Computed values

Calculations on a tellurium dopant on an antimony site in Ba1 Sb2 Zn2 (space group I4/mmm, tetragonal) (substituted fraction x = 1/10) with WC yield a density of states within about 0.4 eV of the Fermi energy of 0.148 states/eV per atom.
Calculations on Hf substituting for Ta (site 2 of 4) in Ta4Nb4AsP7 (space group Cm) (1 in 8) with WC yield a density of states within about 0.4 eV of the Fermi energy of 0.350 states/eV per atom.
With r²SCAN+SOC, we obtain for Ge1 Rh2 (space group Pnma, orthorhombic) a density of states within about 0.4 eV of the Fermi energy of 0.679 states/eV per atom.
With r²SCAN+SOC, we obtain for a bismuth dopant on a phosphorus site (site 3 of 5) in ordered NbAs0.125P0.875 (space group Amm2, orthorhombic) (substituted fraction x = 1/14) a density of states within about 0.4 eV of the Fermi energy of 0.269 states/eV per atom.
Calculations on Y3ScPt4Ag4 (space group Cm) with HSE06 yield a density of states within about 0.4 eV of the Fermi energy of 0.404 states/eV per atom and a mixing enthalpy with respect to Cmcm YPtAg and Cmcm ScPtAg of 10.33 meV/atom.
Calculations on CoCu5 (space group Pm) with r2SCAN yield a density of states within about 0.4 eV of the Fermi energy of 0.478 states/eV per atom, an electron spin polarization in an energy window around EF of -35.51 %, a VRH shear modulus G of 54.09 GPa, a Young's modulus (Voigt–Reuss–Hill average) of 146.2 GPa, a largest local spin magnetic moment μ_spin of 1.886 μ_B and a Poisson's ratio νH in the Hill approximation of 0.351.
Calculations on C3 N4 Nb6 Ta1 (space group Cm, monoclinic) with PBEsol yield a density of states within about 0.4 eV of the Fermi energy of 0.470 states/eV per atom.
Calculations on a substitutional iodine dopant in elemental selenium (space group Pm-3m, cubic) (substituted fraction x = 1/32) with LDA yield a density of states within about 0.4 eV of the Fermi energy of 0.508 states/eV per atom.
With r2SCAN, we obtain for La2Pd4As3Te (space group C222) a density of states within about 0.4 eV of the Fermi energy of 0.449 states/eV per atom.
Calculations on the neutral hafnium vacancy in Hf3 Pd1 Sb2 Zr3 (space group P31m, trigonal) (calculated in a cell of 27 atoms) with HSE06 yield a density of states within about 0.4 eV of the Fermi energy of 0.557 states/eV per atom.
Calculations on an antimony dopant on a germanium site (8-fold site) in Ge9 Pd25 (space group P-3, trigonal) (substituted fraction x = 1/9) with PBEsol yield a density of states within about 0.4 eV of the Fermi energy of 0.421 states/eV per atom.
Calculations on Ga1 Se2 Te1 Y4 (space group P2/m, monoclinic) with r²SCAN+rVV10 yield a density of states within about 0.4 eV of the Fermi energy of 0.351 states/eV per atom.
With LDA, we obtain for a lead dopant on a zirconium site in zirconium monosulfide (space group P4/nmm, tetragonal) (substituted fraction x = 1/16) a density of states within about 0.4 eV of the Fermi energy of 0.583 states/eV per atom.
With rVV10, we obtain for an iron dopant on a ruthenium site (site 4 of 4) in Ir3 Ru7 (space group P-6m2, hexagonal) (Fe doping level: 4.76%) a density of states within about 0.4 eV of the Fermi energy of 0.921 states/eV per atom, an electron spin polarization in an energy window around EF of 1.27 % and a largest local spin magnetic moment μ_spin of 1.742 μ_B.
With vdW-DF2, we obtain for a neutral scandium-on-iridium antisite (site 1 of 3) in Ir5 Pt1 Sc6 (space group Cmmm, orthorhombic) (calculated in a cell of 36 atoms) a density of states within about 0.4 eV of the Fermi energy of 0.541 states/eV per atom.
Calculations on Ag3 Ge1 S4 (space group Pmn21, orthorhombic) with vdW-DF-cx yield a density of states within about 0.4 eV of the Fermi energy of 0.599 states/eV per atom.